Relaxed structures from a DFT study of a Ga vacancy near the interface of pseudomorphic Al0.25Ga0.75N on GaN(0001)

They can include metastable forms and reference structures, such as a clean host or a free molecule. Learned potentials proposed many of the starting structures, and made any amorphous part.

A periodic cell (Al20Ga139N160, charge +3), relaxed in r2SCAN:
319
Lattice="12.7344 0 0 0 11.0283 0 0 0 25.7721" pbc="T T T"
N 0.018 1.849 0.695
N 3.168 1.834 0.67
N 6.359 1.839 0.709
N 9.522 1.85 0.653
N 1.58 4.579 0.718
N 4.774 4.593 0.707
N 7.953 4.593 0.706
N 11.151 4.582 0.717
N -0.001 7.345 0.667
N 9.552 7.349 0.711
N 3.18 7.352 0.709
N 6.362 7.354 0.66
N 1.588 10.114 0.715
N 4.768 10.107 0.709
N 7.957 10.106 0.708
N 11.139 10.082 0.712
Ga 11.145 0.923 0.843
Ga 4.754 0.919 1.317
Ga 7.94 0.912 1.297
Ga 3.183 3.667 1.322
Ga 6.357 3.678 1.325
Ga 9.549 3.692 1.298
Ga 1.593 6.421 1.319
Ga 4.776 6.434 1.318
Ga 7.942 6.438 1.303
Ga 11.15 6.428 1.319
Ga 0.021 9.17 1.302
Ga 3.181 9.187 1.335
Ga 6.354 9.181 1.317
Ga 9.531 9.179 1.311
Ga 1.587 0.923 1.376
Ga 0.001 3.659 1.39
N 1.623 0.901 3.304
N 4.767 0.916 3.284
N 7.964 0.909 3.275
N 0.005 3.703 3.321
N 3.198 3.674 3.288
N 6.372 3.676 3.292
N 9.554 3.694 3.277
N 1.608 6.42 3.285
N 4.783 6.435 3.284
N 7.946 6.446 3.274
N 11.141 6.434 3.292
N 0.021 9.173 3.279
N 3.182 9.183 3.297
N 6.37 9.196 3.286
N 9.539 9.197 3.286
Ga 3.159 1.846 3.911
Ga 6.309 1.849 3.917
Ga 1.603 4.564 3.91
Ga 4.771 4.603 3.921
Ga 7.922 4.638 3.923
Ga 11.172 4.584 3.923
Ga 0.033 7.291 3.924
Ga 3.192 7.348 3.915
Ga 9.532 7.304 3.92
Ga 6.352 7.363 3.925
Ga 1.606 10.133 3.918
Ga 4.768 10.109 3.916
Ga 7.938 10.102 3.94
Ga 9.257 2.021 4.024
Ga 11.159 9.758 4.02
N 12.601 1.782 4.37
N 0.032 1.875 5.556
N 6.375 1.846 5.871
N 3.2 1.853 5.877
N 9.543 1.851 5.879
N 1.615 4.603 5.878
N 4.784 4.597 5.878
N 7.967 4.596 5.875
N 11.137 4.602 5.882
N 0.004 7.354 5.879
N 3.195 7.351 5.875
N 6.371 7.354 5.879
N 9.548 7.352 5.872
N 1.593 10.101 5.88
N 4.779 10.115 5.877
N 7.96 10.113 5.885
N 11.148 10.094 5.876
Ga 4.799 0.916 6.529
Ga 3.206 3.688 6.539
Ga 6.367 3.685 6.534
Ga 4.784 6.431 6.529
Ga 7.948 6.435 6.535
Ga 1.617 6.454 6.532
Ga 11.138 6.46 6.536
Ga 3.213 9.17 6.529
Ga 6.356 9.183 6.533
Ga 1.77 0.83 6.564
Ga 10.989 0.828 6.56
Ga 7.91 0.9 6.558
Ga 9.549 3.72 6.564
Ga 0.017 3.869 6.564
Ga 0.038 9.171 6.561
Ga 9.504 9.159 6.557
N 11.151 0.923 8.44
N 1.588 0.924 8.453
N 4.779 0.921 8.471
N 7.964 0.92 8.48
N 0.003 3.67 8.456
N 3.19 3.68 8.477
N 6.372 3.677 8.476
N 9.553 3.678 8.484
N 1.594 6.434 8.473
N 4.779 6.436 8.474
N 7.963 6.435 8.475
N 11.145 6.434 8.474
N 0.002 9.19 8.482
N 3.185 9.194 8.474
N 6.371 9.194 8.474
N 9.555 9.193 8.482
Ga 0.008 1.841 9.123
Ga 6.364 1.845 9.138
Ga 3.201 1.851 9.134
Ga 9.54 1.85 9.14
Ga 1.614 4.603 9.137
Ga 4.783 4.604 9.133
Ga 7.953 4.603 9.139
Ga 11.136 4.603 9.142
Ga 0.005 7.344 9.137
Ga 9.55 7.346 9.14
Ga 3.191 7.352 9.132
Ga 6.368 7.355 9.13
Ga 1.598 10.099 9.14
Ga 4.781 10.111 9.132
Ga 7.952 10.107 9.142
Ga 11.149 10.094 9.142
N 0.001 1.836 11.053
N 3.183 1.838 11.063
N 6.37 1.837 11.074
N 9.557 1.837 11.064
N 1.594 4.596 11.069
N 4.776 4.597 11.072
N 7.965 4.597 11.075
N 11.145 4.596 11.071
N 0.002 7.354 11.069
N 3.185 7.351 11.072
N 6.37 7.353 11.067
N 9.555 7.351 11.075
N 1.591 10.115 11.07
N 4.78 10.112 11.071
N 7.959 10.112 11.076
N 11.147 10.116 11.069
Ga 1.596 0.922 11.727
Ga 4.776 0.919 11.728
Ga 7.961 0.92 11.73
Ga 11.145 0.922 11.73
Ga 0.003 3.676 11.716
Ga 3.188 3.676 11.726
Ga 6.368 3.678 11.719
Ga 9.552 3.677 11.73
Ga 1.594 6.436 11.728
Ga 4.779 6.436 11.726
Ga 7.958 6.436 11.73
Ga 11.147 6.436 11.731
Ga 0.003 9.189 11.729
Ga 3.188 9.19 11.716
Ga 6.367 9.188 11.728
Ga 9.551 9.191 11.719
N 0.001 3.674 13.648
N 3.183 9.191 13.649
N 1.622 0.939 13.67
N 4.745 0.938 13.673
N 7.992 0.938 13.674
N 11.114 0.938 13.672
N 3.184 3.641 13.671
N 9.553 3.64 13.673
N 6.369 3.677 13.652
N 1.561 6.45 13.673
N 4.807 6.452 13.673
N 7.93 6.452 13.675
N 11.175 6.45 13.675
N 0 9.156 13.673
N 6.369 9.156 13.674
N 9.553 9.192 13.652
Ga 0.001 1.839 14.303
Al 3.184 1.839 14.285
Ga 6.368 1.839 14.3
Al 9.552 1.838 14.289
Ga 1.592 4.595 14.299
Ga 4.777 4.596 14.299
Ga 7.96 4.595 14.301
Ga 11.144 4.594 14.302
Al 0.001 7.352 14.287
Ga 3.185 7.353 14.299
Al 6.368 7.353 14.286
Ga 9.552 7.353 14.302
Ga 1.593 10.11 14.3
Ga 4.776 10.109 14.299
Ga 7.96 10.11 14.302
Ga 11.143 10.11 14.303
N 3.183 1.837 16.173
N 9.552 1.837 16.176
N 6.368 1.873 16.249
N 1.56 4.577 16.248
N 4.806 4.577 16.247
N 7.929 4.577 16.25
N 0 7.353 16.174
N 3.183 7.388 16.247
N 6.367 7.352 16.174
N 1.622 10.092 16.249
N 4.744 10.091 16.247
N -0.001 1.873 16.251
N 11.174 4.576 16.25
N 9.551 7.389 16.25
N 7.991 10.092 16.251
N 11.112 10.092 16.251
Al 6.366 3.676 16.849
Al 3.184 9.19 16.849
Ga 1.598 0.923 16.856
Ga 4.769 0.922 16.853
Ga 7.965 0.923 16.857
Ga 11.136 0.922 16.859
Al 0 3.676 16.852
Ga 3.184 3.669 16.852
Ga 9.55 3.668 16.857
Ga 1.586 6.437 16.853
Ga 4.781 6.437 16.854
Ga 7.952 6.437 16.854
Ga 11.149 6.437 16.854
Ga 0 9.183 16.857
Ga 6.366 9.182 16.854
Al 9.551 9.19 16.853
N -0.001 3.674 18.744
N 6.365 3.676 18.74
N 3.183 9.189 18.739
N 9.551 9.19 18.746
N 1.622 0.938 18.813
N 4.741 0.937 18.808
N 7.992 0.938 18.815
N 11.108 0.937 18.818
N 3.183 3.638 18.807
N 9.549 3.636 18.814
N 1.558 6.452 18.808
N 4.807 6.452 18.809
N 7.925 6.452 18.81
N 11.175 6.451 18.809
N 6.365 9.152 18.809
N 12.732 9.152 18.814
Ga -0.001 1.843 19.412
Al 3.184 1.839 19.405
Ga 6.363 1.845 19.406
Al 9.55 1.837 19.414
Ga 1.588 4.592 19.406
Ga 4.779 4.592 19.408
Ga 7.95 4.592 19.406
Ga 11.147 4.592 19.405
Al 0 7.349 19.407
Ga 3.183 7.358 19.408
Al 6.365 7.351 19.407
Ga 9.55 7.355 19.407
Ga 1.599 10.104 19.405
Ga 4.768 10.105 19.407
Ga 7.961 10.104 19.406
Ga 11.136 10.105 19.413
N 3.184 1.839 21.298
N 9.551 1.836 21.317
N 0 7.348 21.302
N 6.364 7.351 21.3
N 6.362 1.875 21.369
N 12.731 1.873 21.385
N 1.56 4.575 21.367
N 4.805 4.575 21.37
N 7.922 4.576 21.37
N 11.174 4.577 21.369
N 3.182 7.389 21.371
N 9.549 7.386 21.371
N 1.625 10.087 21.369
N 4.739 10.09 21.37
N 7.987 10.088 21.37
N 11.109 10.09 21.389
Ga 1.606 0.917 21.951
Ga 4.765 0.921 21.962
Ga 7.952 0.918 21.952
Ga 11.136 0.922 21.966
Al 0.001 3.684 21.956
Ga 3.182 3.668 21.964
Al 6.362 3.676 21.963
Ga 9.548 3.679 21.953
Ga 1.588 6.433 21.963
Ga 4.778 6.434 21.962
Ga 7.947 6.436 21.959
Ga 11.148 6.436 21.962
Ga 0.009 9.175 21.954
Al 3.183 9.187 21.965
Ga 6.36 9.18 21.959
Al 9.541 9.183 21.956
N 1.636 0.932 23.919
N 4.734 0.936 23.93
N 7.977 0.934 23.924
N 3.179 3.632 23.931
N 9.546 3.649 23.925
N 0.001 3.688 23.857
N 6.362 3.674 23.865
N 1.558 6.448 23.931
N 11.176 6.45 23.933
N 4.806 6.452 23.927
N 7.918 6.453 23.928
N 0.01 9.139 23.928
N 6.361 9.149 23.927
N 3.18 9.188 23.867
N 9.537 9.179 23.863
N 11.107 0.937 23.989
Al 3.184 1.837 24.535
Ga 6.35 1.843 24.512
Ga 0.049 1.868 24.466
Al 9.508 1.859 24.474
Ga 1.592 4.594 24.526
Ga 4.772 4.594 24.515
Ga 7.942 4.598 24.509
Ga 11.15 4.593 24.52
Al 0.005 7.338 24.527
Ga 9.545 7.341 24.512
Ga 3.183 7.354 24.517
Al 6.359 7.352 24.523
Ga 1.602 10.108 24.522
Ga 4.766 10.105 24.516
Ga 7.948 10.102 24.507
Ga 11.139 10.056 24.457

A periodic cell (Al20Ga139N160, charge +4, net moment 1 μB), relaxed in r2SCAN:
319
Lattice="12.7344 0 0 0 11.0283 0 0 0 25.7721" pbc="T T T"
N 0.018 1.847 0.697
N 3.169 1.834 0.669
N 6.36 1.839 0.71
N 9.524 1.849 0.655
N 1.58 4.578 0.72
N 4.774 4.593 0.708
N 7.953 4.593 0.707
N 11.151 4.582 0.719
N 0 7.344 0.668
N 9.552 7.349 0.711
N 3.18 7.351 0.709
N 6.363 7.354 0.661
N 1.589 10.113 0.715
N 4.769 10.107 0.709
N 7.957 10.106 0.709
N 11.139 10.082 0.714
Ga 11.146 0.922 0.857
Ga 4.755 0.918 1.321
Ga 7.94 0.911 1.301
Ga 3.183 3.666 1.326
Ga 6.358 3.678 1.329
Ga 9.549 3.692 1.303
Ga 1.593 6.421 1.323
Ga 4.776 6.434 1.323
Ga 7.943 6.438 1.308
Ga 11.151 6.428 1.323
Ga 0.022 9.169 1.306
Ga 3.181 9.186 1.339
Ga 6.354 9.181 1.322
Ga 9.531 9.178 1.315
Ga 1.589 0.922 1.378
Ga 0.002 3.657 1.395
N 1.627 0.899 3.303
N 4.767 0.916 3.285
N 7.965 0.909 3.277
N 0.005 3.699 3.326
N 3.198 3.674 3.289
N 6.372 3.676 3.293
N 9.554 3.695 3.279
N 1.608 6.418 3.287
N 4.783 6.434 3.285
N 7.946 6.446 3.275
N 11.142 6.434 3.294
N 0.022 9.172 3.28
N 3.182 9.182 3.298
N 6.37 9.196 3.287
N 9.54 9.197 3.287
Ga 3.159 1.845 3.911
Ga 6.309 1.849 3.919
Ga 1.604 4.564 3.914
Ga 4.772 4.603 3.923
Ga 7.921 4.638 3.925
Ga 11.17 4.584 3.926
Ga 0.033 7.291 3.926
Ga 3.192 7.347 3.917
Ga 9.533 7.304 3.922
Ga 6.352 7.363 3.927
Ga 1.606 10.134 3.919
Ga 4.767 10.109 3.918
Ga 7.938 10.102 3.942
Ga 9.256 2.022 4.026
Ga 11.159 9.758 4.021
N 12.593 1.795 4.369
N 0.023 1.887 5.555
N 6.375 1.847 5.872
N 3.199 1.854 5.878
N 9.543 1.851 5.881
N 1.616 4.604 5.88
N 4.784 4.597 5.88
N 7.967 4.596 5.877
N 11.136 4.603 5.884
N 0.004 7.355 5.881
N 3.194 7.351 5.877
N 6.371 7.355 5.88
N 9.548 7.353 5.874
N 1.592 10.101 5.881
N 4.779 10.116 5.878
N 7.96 10.114 5.887
N 11.148 10.094 5.878
Ga 4.799 0.916 6.528
Ga 3.205 3.688 6.538
Ga 6.367 3.686 6.533
Ga 4.784 6.431 6.528
Ga 7.948 6.435 6.535
Ga 1.617 6.455 6.531
Ga 11.138 6.461 6.535
Ga 3.213 9.17 6.528
Ga 6.356 9.183 6.532
Ga 1.772 0.829 6.564
Ga 10.989 0.829 6.558
Ga 7.91 0.901 6.557
Ga 9.549 3.72 6.563
Ga 0.017 3.868 6.562
Ga 0.038 9.171 6.56
Ga 9.504 9.159 6.557
N 11.151 0.923 8.44
N 1.587 0.925 8.454
N 4.778 0.922 8.472
N 7.964 0.921 8.482
N 0.003 3.671 8.457
N 3.19 3.68 8.478
N 6.372 3.678 8.478
N 9.553 3.679 8.485
N 1.594 6.434 8.474
N 4.779 6.436 8.475
N 7.963 6.436 8.476
N 11.145 6.434 8.475
N 0.002 9.19 8.483
N 3.185 9.194 8.475
N 6.37 9.194 8.475
N 9.554 9.194 8.483
Ga 0.008 1.841 9.12
Ga 6.364 1.845 9.134
Ga 3.2 1.852 9.13
Ga 9.54 1.85 9.136
Ga 1.613 4.603 9.133
Ga 4.782 4.604 9.129
Ga 7.953 4.604 9.136
Ga 11.136 4.604 9.138
Ga 0.005 7.344 9.133
Ga 9.55 7.346 9.137
Ga 3.191 7.352 9.128
Ga 6.367 7.355 9.126
Ga 1.597 10.099 9.136
Ga 4.78 10.111 9.128
Ga 7.952 10.108 9.139
Ga 11.149 10.095 9.138
N 0.001 1.836 11.053
N 3.184 1.838 11.063
N 6.37 1.837 11.074
N 9.557 1.837 11.064
N 1.594 4.596 11.069
N 4.776 4.597 11.073
N 7.965 4.598 11.075
N 11.146 4.596 11.071
N 0.002 7.354 11.069
N 3.185 7.351 11.072
N 6.371 7.354 11.067
N 9.555 7.351 11.075
N 1.591 10.114 11.07
N 4.78 10.112 11.071
N 7.96 10.112 11.076
N 11.148 10.116 11.069
Ga 1.596 0.922 11.722
Ga 4.777 0.919 11.723
Ga 7.962 0.92 11.725
Ga 11.145 0.922 11.726
Ga 0.004 3.676 11.711
Ga 3.188 3.676 11.722
Ga 6.37 3.678 11.713
Ga 9.553 3.677 11.725
Ga 1.594 6.436 11.723
Ga 4.78 6.436 11.721
Ga 7.959 6.436 11.725
Ga 11.148 6.436 11.726
Ga 0.004 9.189 11.724
Ga 3.189 9.19 11.711
Ga 6.368 9.188 11.723
Ga 9.552 9.191 11.714
N 0 3.674 13.646
N 3.183 9.191 13.648
N 1.62 0.938 13.669
N 4.744 0.938 13.671
N 7.992 0.938 13.673
N 11.114 0.938 13.671
N 3.183 3.641 13.67
N 9.552 3.64 13.672
N 6.368 3.677 13.65
N 1.561 6.45 13.672
N 4.806 6.452 13.671
N 7.929 6.452 13.674
N 11.174 6.45 13.674
N 0 9.156 13.671
N 6.368 9.156 13.673
N 9.553 9.192 13.65
Ga -0.001 1.839 14.299
Al 3.183 1.839 14.281
Ga 6.366 1.839 14.296
Al 9.551 1.839 14.285
Ga 1.591 4.595 14.295
Ga 4.775 4.596 14.294
Ga 7.959 4.596 14.296
Ga 11.143 4.594 14.297
Al 0 7.353 14.282
Ga 3.183 7.353 14.294
Al 6.366 7.353 14.282
Ga 9.55 7.353 14.297
Ga 1.591 10.11 14.296
Ga 4.774 10.11 14.294
Ga 7.959 10.11 14.297
Ga 11.143 10.111 14.298
N 3.183 1.837 16.171
N 9.553 1.837 16.175
N 0 1.872 16.248
N 6.369 1.872 16.246
N 1.561 4.576 16.245
N 4.806 4.577 16.244
N 7.931 4.577 16.247
N 11.174 4.576 16.247
N 0.001 7.353 16.172
N 3.184 7.387 16.244
N 6.368 7.352 16.172
N 9.552 7.388 16.247
N 1.622 10.092 16.246
N 4.746 10.091 16.244
N 7.991 10.092 16.248
N 11.114 10.092 16.248
Al 6.369 3.676 16.847
Al 3.186 9.189 16.847
Ga 1.6 0.922 16.854
Ga 4.771 0.922 16.851
Ga 7.968 0.923 16.855
Ga 11.139 0.922 16.858
Al 0.003 3.675 16.851
Ga 3.187 3.668 16.851
Ga 9.553 3.668 16.856
Ga 1.589 6.436 16.852
Ga 4.783 6.436 16.852
Ga 7.955 6.437 16.853
Ga 11.151 6.436 16.852
Ga 0.002 9.183 16.855
Ga 6.369 9.183 16.852
Al 9.554 9.19 16.852
N 6.364 3.676 18.738
N 12.733 3.674 18.742
N 3.182 9.189 18.737
N 9.551 9.19 18.744
N 1.621 0.938 18.81
N 4.741 0.937 18.805
N 7.991 0.939 18.811
N 11.108 0.937 18.815
N 3.182 3.638 18.804
N 9.549 3.636 18.811
N 1.558 6.451 18.805
N 4.806 6.451 18.805
N 7.925 6.452 18.807
N 11.174 6.451 18.806
N 6.365 9.152 18.806
N 12.731 9.152 18.811
Al 3.181 1.839 19.407
Ga 6.361 1.845 19.409
Al 9.548 1.837 19.416
Ga 12.73 1.843 19.415
Ga 1.585 4.592 19.409
Ga 4.776 4.592 19.41
Ga 7.948 4.592 19.409
Ga 11.145 4.593 19.409
Al 12.732 7.35 19.409
Ga 3.18 7.358 19.411
Al 6.363 7.352 19.409
Ga 9.547 7.356 19.41
Ga 1.596 10.104 19.408
Ga 4.766 10.106 19.41
Ga 7.959 10.105 19.409
Ga 11.134 10.106 19.417
N 3.184 1.838 21.296
N 9.551 1.836 21.315
N 0 7.347 21.301
N 6.364 7.351 21.299
N 6.362 1.875 21.367
N 12.731 1.873 21.382
N 1.56 4.575 21.365
N 4.804 4.575 21.368
N 7.922 4.576 21.368
N 11.173 4.577 21.367
N 3.182 7.388 21.368
N 9.549 7.386 21.369
N 1.625 10.087 21.366
N 4.74 10.09 21.368
N 7.987 10.088 21.368
N 11.109 10.09 21.386
Ga 1.607 0.917 21.957
Ga 4.766 0.921 21.967
Ga 7.954 0.918 21.958
Ga 11.137 0.922 21.972
Al 0.002 3.683 21.96
Ga 3.183 3.667 21.97
Al 6.363 3.675 21.967
Ga 9.549 3.678 21.959
Ga 1.589 6.432 21.969
Ga 4.78 6.434 21.967
Ga 7.949 6.436 21.964
Ga 11.149 6.435 21.968
Ga 0.009 9.175 21.959
Al 3.185 9.187 21.969
Ga 6.362 9.18 21.965
Al 9.543 9.183 21.961
N 1.636 0.932 23.919
N 4.735 0.936 23.929
N 7.977 0.934 23.924
N 3.179 3.632 23.93
N 9.546 3.648 23.925
N 0.001 3.687 23.857
N 6.361 3.674 23.864
N 1.559 6.447 23.93
N 11.176 6.449 23.932
N 4.806 6.451 23.926
N 7.918 6.453 23.927
N 0.009 9.139 23.928
N 6.361 9.149 23.926
N 3.18 9.188 23.866
N 9.537 9.179 23.863
N 11.106 0.937 23.985
Al 3.184 1.837 24.538
Ga 6.35 1.843 24.517
Ga 0.047 1.867 24.472
Al 9.509 1.859 24.48
Ga 1.591 4.593 24.532
Ga 4.772 4.594 24.52
Ga 7.942 4.598 24.514
Ga 11.149 4.592 24.526
Al 0.004 7.338 24.532
Ga 9.545 7.341 24.517
Ga 3.182 7.354 24.523
Al 6.359 7.352 24.528
Ga 1.601 10.107 24.526
Ga 4.766 10.105 24.522
Ga 7.948 10.102 24.512
Ga 11.139 10.057 24.464

A periodic cell (Al20Ga139N160, charge +4, net moment 1 μB), relaxed in r2SCAN:
319
Lattice="12.7344 0 0 0 11.0283 0 0 0 25.7721" pbc="T T T"
N 9.491 1.843 0.645
N 3.137 1.833 0.705
N 6.336 1.834 0.712
N 12.709 1.827 0.687
N 4.771 4.599 0.711
N 7.952 4.584 0.708
N 6.358 7.349 0.663
N 9.554 7.323 0.717
N 12.728 7.341 0.677
N 3.165 7.361 0.724
N 4.753 10.103 0.715
N 7.946 10.093 0.706
N 11.12 10.06 0.707
Ga 11.095 0.894 0.791
N 1.566 4.565 0.755
N 11.169 4.551 0.76
N 1.566 10.145 0.765
Ga 4.742 0.91 1.315
Ga 7.916 0.897 1.292
Ga 1.54 0.958 1.333
Ga 0.01 3.61 1.348
Ga 3.195 3.678 1.327
Ga 6.355 3.674 1.326
Ga 9.537 3.674 1.298
Ga 1.584 6.424 1.32
Ga 4.771 6.443 1.322
Ga 7.936 6.427 1.306
Ga 11.152 6.41 1.327
Ga 3.166 9.198 1.345
Ga 6.343 9.175 1.319
Ga 9.514 9.155 1.308
Ga 12.732 9.166 1.307
N 4.716 0.916 3.284
N 7.93 0.888 3.266
N 3.227 3.695 3.288
N 6.375 3.671 3.291
N 9.572 3.658 3.27
N 11.182 6.34 3.302
N 1.593 6.401 3.287
N 7.945 6.43 3.274
N 4.767 6.465 3.287
N 9.524 9.149 3.277
N -0.001 9.177 3.279
N 6.345 9.197 3.284
N 3.115 9.256 3.308
N 1.357 1.187 3.47
N 0.125 3.34 3.473
Ga 6.295 1.842 3.93
Ga 4.806 4.636 3.938
Ga 7.927 4.628 3.934
Ga 9.543 7.258 3.934
Ga 3.179 7.381 3.936
Ga 6.357 7.367 3.937
Ga 4.755 10.11 3.942
Ga 7.928 10.081 3.945
Ga 3.223 1.913 3.977
Ga 9.21 1.999 4.033
Ga 11.158 4.505 3.984
Ga 1.696 4.601 3.973
Ga 0.028 7.28 3.951
Ga 11.122 9.722 4.035
Ga 1.528 10.142 3.988
N 0.354 2.041 4.078
N 0.142 1.919 5.505
N 6.393 1.843 5.871
N 9.567 1.847 5.86
N 3.23 1.867 5.892
N 1.642 4.622 5.889
N 4.805 4.611 5.881
N 7.986 4.596 5.872
N 11.166 4.592 5.892
N 0.015 7.362 5.883
N 3.198 7.371 5.878
N 6.385 7.358 5.88
N 9.572 7.353 5.872
N 1.597 10.126 5.896
N 4.787 10.12 5.883
N 7.97 10.109 5.879
N 11.16 10.11 5.861
Ga 11.155 0.921 6.431
Ga 1.672 0.923 6.502
Ga 0.05 3.74 6.502
Ga 6.386 3.685 6.544
Ga 4.793 6.447 6.542
Ga 7.965 6.439 6.544
Ga 11.159 6.447 6.549
Ga 3.212 9.196 6.547
Ga 6.368 9.187 6.544
Ga 4.811 0.917 6.553
Ga 7.945 0.895 6.561
Ga 3.232 3.703 6.564
Ga 9.566 3.711 6.567
Ga 1.623 6.463 6.555
Ga 0.039 9.183 6.57
Ga 9.525 9.177 6.561
N 1.598 0.94 8.424
N 11.188 0.941 8.364
N 0.024 3.668 8.425
N 4.795 0.926 8.48
N 7.981 0.923 8.476
N 3.207 3.688 8.485
N 6.387 3.683 8.478
N 9.568 3.682 8.477
N 1.606 6.442 8.48
N 4.789 6.444 8.477
N 7.977 6.439 8.475
N 11.161 6.436 8.475
N 0.014 9.196 8.479
N 3.196 9.202 8.479
N 6.383 9.198 8.477
N 9.569 9.198 8.477
Ga 0.022 1.846 9.117
Ga 3.204 1.85 9.127
Ga 6.384 1.849 9.144
Ga 9.578 1.842 9.11
Ga 1.615 4.603 9.13
Ga 4.798 4.61 9.143
Ga 7.972 4.605 9.143
Ga 11.165 4.598 9.127
Ga 0.015 7.354 9.144
Ga 3.201 7.36 9.143
Ga 6.382 7.359 9.137
Ga 9.567 7.351 9.143
Ga 1.609 10.124 9.128
Ga 4.793 10.116 9.142
Ga 7.968 10.112 9.145
Ga 11.163 10.126 9.113
N 0.011 1.84 11.049
N 9.574 1.837 11.043
N 11.157 10.127 11.049
N 3.193 1.841 11.059
N 6.383 1.84 11.076
N 1.603 4.599 11.065
N 4.787 4.602 11.078
N 7.977 4.6 11.076
N 11.159 4.598 11.06
N 0.011 7.36 11.071
N 3.195 7.355 11.077
N 6.381 7.356 11.071
N 9.566 7.355 11.075
N 1.601 10.123 11.061
N 4.79 10.115 11.077
N 7.97 10.115 11.075
Ga 1.604 0.927 11.726
Ga 4.786 0.924 11.728
Ga 7.978 0.925 11.725
Ga 11.156 0.926 11.726
Ga 0.013 3.679 11.715
Ga 3.195 3.679 11.725
Ga 6.381 3.681 11.722
Ga 9.567 3.675 11.72
Ga 1.602 6.438 11.729
Ga 4.789 6.44 11.732
Ga 7.97 6.439 11.732
Ga 11.157 6.437 11.729
Ga 0.011 9.199 11.721
Ga 3.194 9.197 11.717
Ga 6.379 9.192 11.733
Ga 9.566 9.198 11.713
N 0.008 3.676 13.649
N 9.562 9.194 13.649
N 1.628 0.941 13.671
N 4.751 0.941 13.675
N 8.001 0.941 13.672
N 11.121 0.94 13.671
N 3.19 3.643 13.672
N 9.561 3.64 13.668
N 6.376 3.679 13.656
N 1.568 6.452 13.675
N 4.814 6.454 13.678
N 7.937 6.453 13.678
N 11.181 6.451 13.675
N 0.006 9.159 13.669
N 3.188 9.194 13.652
N 6.376 9.158 13.678
Ga 0.007 1.841 14.303
Al 3.19 1.841 14.286
Ga 6.376 1.84 14.299
Al 9.56 1.84 14.287
Ga 1.598 4.596 14.3
Ga 4.782 4.598 14.3
Ga 7.968 4.596 14.3
Ga 11.151 4.595 14.3
Al 0.007 7.355 14.284
Ga 3.19 7.355 14.3
Al 6.374 7.354 14.289
Ga 9.559 7.356 14.299
Ga 1.597 10.112 14.3
Ga 4.781 10.112 14.3
Ga 7.969 10.112 14.299
Ga 11.15 10.112 14.301
N 3.185 1.838 16.177
N 9.556 1.837 16.179
N 0.003 7.354 16.176
N 6.37 7.352 16.179
N 0.002 1.873 16.255
N 6.371 1.873 16.252
N 1.562 4.577 16.253
N 4.808 4.577 16.252
N 7.933 4.576 16.252
N 11.177 4.576 16.253
N 3.186 7.388 16.252
N 9.555 7.389 16.252
N 1.624 10.093 16.254
N 4.746 10.091 16.251
N 7.994 10.092 16.253
N 11.115 10.093 16.255
Al 6.369 3.676 16.849
Al 3.185 9.19 16.85
Ga 1.6 0.923 16.856
Ga 4.771 0.922 16.852
Ga 7.968 0.923 16.855
Ga 11.139 0.922 16.859
Al 0.003 3.675 16.853
Ga 3.186 3.669 16.853
Ga 9.553 3.668 16.856
Ga 1.588 6.437 16.853
Ga 4.783 6.436 16.854
Ga 7.955 6.436 16.852
Ga 11.152 6.437 16.852
Ga 0.002 9.183 16.856
Ga 6.368 9.183 16.852
Al 9.554 9.19 16.852
N 6.363 3.675 18.745
N 3.181 9.188 18.746
N 1.621 0.937 18.822
N 4.738 0.935 18.814
N 7.99 0.937 18.82
N 11.107 0.934 18.826
N 3.182 3.636 18.814
N 9.549 3.634 18.82
N -0.001 3.672 18.752
N 1.557 6.45 18.816
N 4.804 6.45 18.816
N 7.924 6.45 18.814
N 11.175 6.449 18.814
N 12.731 9.149 18.822
N 6.363 9.15 18.814
N 9.551 9.188 18.751
Al 3.183 1.838 19.407
Ga 6.36 1.843 19.403
Al 9.547 1.836 19.413
Ga 12.732 1.841 19.411
Ga 1.588 4.591 19.406
Ga 4.777 4.591 19.407
Ga 7.949 4.59 19.403
Ga 11.146 4.591 19.403
Al -0.001 7.346 19.41
Al 6.363 7.349 19.405
Ga 3.181 7.356 19.409
Ga 9.549 7.352 19.404
Ga 1.597 10.102 19.404
Ga 4.766 10.104 19.407
Ga 7.959 10.102 19.402
Ga 11.135 10.102 19.411
N 3.177 1.838 21.308
N 9.544 1.833 21.325
N 6.359 7.347 21.305
N 12.731 7.343 21.314
N 6.354 1.872 21.375
N 12.725 1.869 21.4
N 1.557 4.572 21.379
N 4.799 4.573 21.38
N 7.917 4.571 21.375
N 11.17 4.574 21.376
N 3.176 7.387 21.382
N 9.546 7.379 21.376
N 1.62 10.085 21.378
N 4.732 10.087 21.38
N 7.981 10.083 21.373
N 11.104 10.083 21.399
Ga 1.602 0.913 21.947
Ga 7.941 0.912 21.945
Ga 9.543 3.679 21.949
Ga 4.758 0.918 21.962
Ga 11.125 0.915 21.956
Ga 3.178 3.666 21.966
Al 6.357 3.672 21.961
Al 12.731 3.683 21.954
Ga 1.585 6.429 21.966
Ga 4.773 6.433 21.96
Ga 7.942 6.432 21.955
Ga 11.143 6.43 21.962
Ga 0.006 9.171 21.953
Al 3.177 9.185 21.97
Ga 6.354 9.177 21.956
Al 9.533 9.175 21.952
N 1.626 0.93 23.933
N 4.718 0.934 23.943
N 7.96 0.926 23.923
N 9.543 3.647 23.934
N 6.355 3.67 23.869
N 12.73 3.683 23.868
N 1.554 6.439 23.949
N 7.91 6.448 23.932
N 11.172 6.438 23.947
N 4.797 6.451 23.935
N 0.008 9.133 23.942
N 6.349 9.145 23.93
N 3.164 9.189 23.884
N 9.525 9.165 23.864
N 11.088 0.926 24.006
N 3.172 3.629 23.951
Ga 0.027 1.856 24.432
Ga 11.125 10.035 24.445
Al 3.173 1.835 24.539
Ga 6.338 1.839 24.508
Al 9.485 1.856 24.463
Ga 1.587 4.589 24.528
Ga 4.77 4.596 24.512
Ga 7.935 4.595 24.506
Ga 11.145 4.583 24.521
Al -0.001 7.332 24.531
Al 6.353 7.349 24.522
Ga 9.537 7.328 24.512
Ga 3.177 7.353 24.521
Ga 1.59 10.11 24.527
Ga 4.759 10.101 24.516
Ga 7.937 10.094 24.501
